Calculated properties

Formula  Symmetry  Functional  Heat of formation [eV atom⁻¹]
intermetallic Ba$_3$PdGa$_2$  #15  r²SCAN  -0.52
YGeSi  Cmcm  r²SCAN  -0.60
intermetallic Zr$_2$Mn$_3$Al  #12  r²SCAN  -0.29
yttrium scandium platinum silicide (Y$_2$ScPt$_3$Si$_4$)  #115  r²SCAN  -1.10
magnesium rhodium tin silicide (Mg$_2$Rh$_5$SnSi$_2$)  #127  r²SCAN  -0.75
Rb$_2$TaSCl$_5$  #107  r²SCAN+rVV10  -1.93
titanium ruthenium germanide (Ti$_4$Ru$_7$Ge$_6$)  #229  r²SCAN  -0.51
SnSbO2Br  Cmcm  r²SCAN  -1.22
cesium rubidium technetium iodide (CsRbTcI$_6$)  #149  r²SCAN+rVV10  -0.83
cesium silver magnesium bromide (Cs$_2$Ag$_2$MgBr$_6$)  #166  r²SCAN+rVV10  -1.33
C$_{22}$H$_{16}$Cd$_3$N$_{30}$S$_6$  #2  r²SCAN+rVV10  0.16
BaSrAsH  P63mc  r²SCAN+rVV10  -1.05
BaPbTc2O8  C2/m  r²SCAN  -1.81
CsBaPdO3  C2/m  r²SCAN  -1.59
CaCu4Si3  P4/mmm  r²SCAN  -0.25
CH6N6O5  P-1  r²SCAN+rVV10  -0.29